* inward diffusion of H at the Si-terminated ZrSi2(021) surface, axes c < a < b, 1.6 H atoms/nm², from its most stable site up to 2.58 Å deep to that 2.58 to 5.16 Å deep: r2SCAN+rVV10 on rescaled rev-vdW-DF2 geometries (remark: not checked against measurements) overall energy barrier without zero-point correction 0.54 eV
* F diffusing outward at the Rh(110) surface, 1.6 F atoms/nm², from its most stable site 2.15 to 4.3 Å deep to that up to 2.15 Å deep: r2SCAN+rVV10 on rescaled rev-vdW-DF2 geometries (remark: not checked against measurements) overall energy barrier without zero-point correction 0.06 eV
* α-cristobalite SiO2(101) with 4.9 single silanols per nm², reaction O-H* + ZrCp(NMe2)3 → O-Zr(NMe2)3* + CpH (first ligand exchange), 1.63 nm² cell: RPBE//r2SCAN+rVV10 (remark: r2SCAN+rVV10 missed its lab check on barriers; a barrierless path may exist; a higher saddle may lie on the way; includes a rearrangement after desorption) effective activation barrier E<sub>eff</sub> (maximum height of any state above any preceding state, desorption included) 1.52 eV
* inward migration of H at the (100) surface of ferromagnetic Ni, 1.8 H atoms/nm², from its most stable site on the surface to that up to 2.15 Å deep: RPBE on rescaled rev-vdW-DF2 geometries (remark: the same calculation in rev-vdW-DF2 missed its lab check) overall energy barrier without zero-point correction 0.98 eV